Computed values

At the r²SCAN level, TlIO₃ in R3m, rhombohedral shows a lowest ω_opt(Γ) (< 0 if imaginary) of 44.04 cm⁻¹.

At the rVV10 level, Hf₃Te₂ in I4/mmm, tetragonal (+4.5% strain along the [100] axis, no transverse cell relaxation) shows a lowest ω_opt(Γ) (< 0 if imaginary) of 53.28 cm⁻¹.

At the HSEsol level, Al₂CuNiPt₂Ti₂ in P4̄m2, tetragonal shows a lowest ω_opt(Γ) (< 0 if imaginary) of 28.65 cm⁻¹.

According to HSE06, RbIBr₂ in R3̄m, rhombohedral has a lowest ω_opt(Γ) (< 0 if imaginary) of 24.06 cm⁻¹.

At the r²SCAN level, hcp Pb in P6₃/mmc, hexagonal (initial structure: C2/m) shows a lowest ω_opt(Γ) (< 0 if imaginary) of 19.44 cm⁻¹.

According to PBEsol, HfSn2O6 in P-31m has a lowest ω_opt(Γ) (< 0 if imaginary) of 97.99 cm⁻¹, a mean electronic dielectric constant ε_∞ of 4.673 and a directionally averaged long-wavelength refractive index of 2.162.

At the vdW-DF2 level, Pd₂PtHf in P4/mmm, tetragonal shows a lowest ω_opt(Γ) (< 0 if imaginary) of 80.09 cm⁻¹.

According to PET-OMat-S (machine-learned potential), WRu2Ge in P4/mmm has a lowest ω_opt(Γ) (< 0 if imaginary) of 112.5 cm⁻¹.

At the EAM (force field) level, Pd₅CuTi₂ in I4/mmm, tetragonal ((001) in-plane biaxial strain of -3.6%, no out-of-plane cell relaxation) shows a lowest ω_opt(Γ) (< 0 if imaginary) of 61.65 cm⁻¹.

According to r²SCAN, SrAl4S7 in C2/c has a lowest ω_opt(Γ) (< 0 if imaginary) of 41.44 cm⁻¹, a mean electronic dielectric constant ε_∞ of 4.124 and a directionally averaged long-wavelength refractive index of 2.031.

At the r²SCAN level, InCu₄Re in F4̄3m, cubic shows a lowest ω_opt(Γ) (< 0 if imaginary) of 76.97 cm⁻¹.

At the PET-OMat-S+D3(BJ) (machine-learned potential) level, VNO₂F₆ in Cmmm, orthorhombic (at a pressure of 4 GPa) shows a lowest ω_opt(Γ) (< 0 if imaginary) of 26.97 cm⁻¹.